First-principles data

Q: What does HSE06 on r2SCAN geometries give for Sb on As's site at the Ga core of the 90° Shockley partial in GaAs (F-43m) (Burgers vector 1/6⟨112⟩, line along ⟨110⟩, glide plane (111), core structure: glide set, with the double-period reconstruction, one defect per 16.0 Å of line) (remark: not checked against measurements)?
A: The most stable charge state (at the core, Fermi level at mid-gap) is 0.00 e, the most stable charge state (in the bulk, Fermi level at mid-gap) is 0.00 e and the transition level above the bulk valence band (+2/0, at the core) is 0.50 eV.